Calculated properties

According to HSE03, TaTi₆SiC₄ in P-6m2 has an average DOS within approximately ±0.4 eV of the Fermi level of 0.389 states/eV per atom. At the HSE06 hybrid DFT level, the neutral O vacancy (VO) (next to 2 Hf and 2 Zn) in HfZn₂O₄ in Imma (28-atom simulation cell) shows a calculated largest gap near EF of 3.291 eV and a calculated HOMO-LUMO energy gap ΔEHL of 3.291 eV. At the HSE06 hybrid DFT level, a (001)-oriented film of NiYMg₂ (film thickness ~12 Å, plane indexed on the ordered lattice) shows a calculated electronic band gap of 0.0 eV. At the DFT (PBEsol) level, O on the N site (O(N)) (next to 6 Ta) in VTa₂N₃ in P-6m2 (1 of 12 replaced) shows a substitution energy E_sub of -0.7 eV. According to TM, Cd on the Mg site (CdMg) in PtLaMg in P4/nmm (1 of 8 replaced) has an average DOS within approximately ±0.4 eV of the Fermi level of 0.675 states/eV per atom. According to r2SCAN meta-GGA, the (001) surface of MnIr2Ni6 in P-1 (21.6 Å film) (remark: not the ground state) has a γ_surf of 2.5 J m-2. At the DFT (PBEsol) level, Na on the Hf site (NaHf) in Ir₂HfY in P4/mmm (1 of 8 replaced) shows a substitution energy E_sub of 2.6 eV. At the DFT (PBEsol) level, W substituting for Sc (site 1 of 3) in Sc7P3 in P63mc (1 in 28) shows an average DOS within approximately ±0.4 eV of the Fermi level of 0.938 states/eV per atom. According to DFT (PBEsol), Ga₃Ru₂Ca in Cmcm has a lowest optical-branch frequency at the BZ center (negative for an imaginary mode) of 14.33 cm^-1. At the DFT (PBEsol) level, a (11-20)-oriented film of Al₂SrH₂ (with a thickness of about 14 Å) shows a work function φ of 3.8 eV. At the r2SCAN+D3(BJ) level, Hf2Pt2Se5Te3 in Pm shows an average DOS within approximately ±0.4 eV of the Fermi level of 0.197 states/eV per atom. According to mBJ, the neutral Cs vacancy (VCs) in PtCs₂H₄ in P4₂/mnm (28-atom simulation cell) has a net μ_spin per cell of 1 Bohr magnetons and a largest on-site spin moment of 0.215 Bohr magnetons.